Simulation summary

HfMoGa in I4mm
functional: PET-OMat-S (machine-learned potential)
formation enthalpy: -0.22 eV/atom

IrSn2 in Fm-3m
functional: RPA@r2SCAN
formation enthalpy: -0.33 eV/atom

Zr3Sc3Ru2Au4 in I4/mmm
functional: AM05
formation enthalpy: -0.63 eV/atom

tristrontium aluminate in I4/mmm
functional: LDA
formation enthalpy: -3.34 eV/atom
lab value: Sr3Al2O6 (Pa-3): formation enthalpy = -3544.7 kJ/mol (298 K)

CsLiMgO2 in C2/m
functional: SCAN+rVV10
remark: doubtful: it includes the strain energy of another functional's geometry
formation enthalpy: -2.20 eV/atom

ordered Sc0.8Ga0.2N in Immm
functional: r²SCAN
formation enthalpy: -1.76 eV/atom

Ta3Nb2CN4 in P3m1
functional: LDA
formation enthalpy: -1.33 eV/atom

LiNbOsGe in F-43m
functional: PBEsol
formation enthalpy: -0.38 eV/atom

V3Zn in Pm-3n
functional: r²SCAN
formation enthalpy: 0.01 eV/atom

CuSiS3 in C2/m
functional: LDA
remark: doubtful: it includes the strain energy of another functional's geometry
formation enthalpy: -0.49 eV/atom

Ti3TaAl4 in C2/m
functional: LDA
formation enthalpy: -0.38 eV/atom

AgInSeS in Pm
functional: LDA
remark: doubtful: it includes the strain energy of another functional's geometry
formation enthalpy: -0.33 eV/atom

KGaSi in P63/mmc
functional: PBEsol
formation enthalpy: -0.12 eV/atom

Sc3Ir2Ag in P4/mmm
functional: PBEsol
formation enthalpy: -0.80 eV/atom

CaCd2GeSi in I4mm
functional: r2SCAN+D3(BJ)-ATM
formation enthalpy: -0.24 eV/atom

MgZn5SSe5 in Pm
functional: LDA
remark: doubtful: it includes the strain energy of another functional's geometry
formation enthalpy: -0.78 eV/atom

SrCu2Cd in R-3m
functional: N12
formation enthalpy: -0.01 eV/atom

Rb2LaBiS4 in P2/m
functional: SevenNet-l3i5 (machine-learned potential)
formation enthalpy: -1.35 eV/atom

SrAl2S4 in Cccm
functional: r²SCAN
formation enthalpy: -1.72 eV/atom

LaCo2GeSi in I4mm
functional: PBEsol
formation enthalpy: -0.71 eV/atom

Nb3CrC4 in Pm-3m
functional: RPA@PBEsol
remark: doubtful: it includes the strain energy of another functional's geometry
formation enthalpy: -0.41 eV/atom

Mg2AsP7 in P1
functional: PET-MAD-S 1.6+D3(BJ) (machine-learned potential)
formation enthalpy: -0.37 eV/atom

Al8As7N in F-43m
functional: r2SCAN+rVV10
remark: doubtful: it includes the strain energy of another functional's geometry
formation enthalpy: -0.58 eV/atom

TlAu2Sb in R-3m
functional: HSE06
remark: doubtful: it includes the strain energy of another functional's geometry
formation enthalpy: 0.05 eV/atom

AgTaNbMo3 in Cmm2
functional: PET-MAD-S 1.6 (machine-learned potential)
formation enthalpy: 0.14 eV/atom

MgZn7Ge4 in P-43m
functional: r²SCAN
formation enthalpy: 0.03 eV/atom

Pb4Si3C in P3m1
functional: LDA
remark: doubtful: it includes the strain energy of another functional's geometry
formation enthalpy: 0.80 eV/atom

TaNb3AsP3 in Pmm2
functional: OFR2
formation enthalpy: -0.95 eV/atom

TaRuAl in Imma
functional: HSE06
formation enthalpy: -0.45 eV/atom

Ba2SrS3 in P-3m1
functional: rev-vdW-DF2
formation enthalpy: -2.32 eV/atom

ordered Hg0.4Zn0.6Se in R3m
functional: TM
remark: doubtful: it includes the strain energy of another functional's geometry
formation enthalpy: -0.38 eV/atom

ordered Ge0.25Si0.75C in P-4m2
functional: mBEEF
formation enthalpy: -0.17 eV/atom